Calculated properties

## α-cristobalite SiO2(101) with 4.9 single silanols per nm², surface O atom (bonded to H and Si, and to Fe of the adsorbate; level with the adsorbate-free surface's top heavy atom) beside the adsorbed product of the step O-H* + Fe(iPr-amd)2 → O-Fe(iPr-amd)* + HiPr-amd (iPr-amd = N,N'-diisopropylacetamidinato), coverage 0.61 per nm²
r²SCAN+rVV10 results
remark: the product may have lower forms
bond length O-H: 0.97 Å
bond length O-Si: 1.65 Å
bond length O-Fe (to the adsorbate): 2.26 Å

## surface-hydroxylated m-HfO2(-111) (2.3 OH_t and 2.3 OH_br per nm²), O atom (in HOZn; bonded to H and Zn, and to Hf of the surface) of the adsorbed product of the step O-ZnEt* + H2O → O-Zn(OH)* + C2H6 (earlier: ZnEt2 binds at O-H and loses Et as C2H6), θ = 0.76 nm⁻²
r²SCAN+rVV10 results
remark: the product may have lower forms
bond length O-H: 0.96 Å
bond length O-Zn: 1.91 Å
bond length O-Hf (to the surface): 2.22 Å
height above the adsorbate-free surface's top heavy atom: 0.6 Å